GdAgAu [Pnma]; r²SCAN; volume: 22.1 Å³/atom
Ca2Mn2AsBr5 [P-3m1]; r2SCAN+U+rVV10; volume: 29.7 Å³/atom
BaPt4Se6 [C2/m], no spin; r²SCAN; volume: 24.8 Å³/atom
Lu4Sn3O12 [P-1]; r²SCAN; volume: 12.6 Å³/atom